First-principles data

LDA gives a neutral carbon vacancy defect (site 2 of 3) in SnSi5C6 in P-4m2 (supercell of 48 atoms) a maximum site-projected spin moment of 0.000 μ_B.

PBEsol gives a neutral barium self-interstitial in ordered Ba0.5Sr0.25Ca0.25Se in P2/m (32-atom cell, μi = μi(pure element)) a ΔEf of 2.30 eV.

HSE06 predicts that a molybdenum-for-niobium substitution in Zn2Pd3Nb in P4/mmm (1 of 4 replaced) has a density of states within about 0.4 eV of the Fermi energy of 0.335 states/eV per atom.

HSEsol gives the Sc2Sr2BaO6 (101) surface in I4/mmm (12.0 Å thick) a theoretical band-gap energy of 3.90 eV.

r²SCAN+rVV10 predicts that Pb3Mn4Sc4Si in I4mm has a V/N of 20.5 Å^3/atom.

r²SCAN gives a (001) slab of BiZnTi (~14 Å slab cut parallel to {001} of the tetragonal parent structure, with Sn occupying the outermost Bi sites) a theoretical band-gap energy of 0.00 eV.

HSE06 predicts that the BiIn2Sr (100) surface in Pmmn (7.3 Å thick) (remark: doubtful) has a density of states within about 0.2 eV of the Fermi energy of 0.162 states/eV per atom.

PET-OMat-S (machine-learned potential) gives a copper-for-silver substitution (site 1 of 3) in ordered BaAg2Ga1.5Al0.5 in C222 (1 of 12 replaced) a substitution energy of 0.21 eV.

LDA predicts that an ultrathin sheet of TiS2 in C2/m (4L) has a density of states within about 0.2 eV of the Fermi energy of 0.175 states/eV per atom.

revTPSS predicts that an ultrathin sheet of BSe in Fmm2 (2L) (remark: doubtful: the result may owe much to the strain of another method's geometry) has a theoretical smallest direct gap of 3.055 eV.

MACE-MPA-0 (machine-learned potential) gives Y3RhAgPdGa3 in P-6 a transverse sound velocity vt of the polycrystalline aggregate of 1.968 km/s and a Debye temperature from elastic wave velocities of 240.7 K.

MACE-MPA-0 (machine-learned potential) gives InMoO4 in C2/c a V/N of 12.2 Å^3/atom.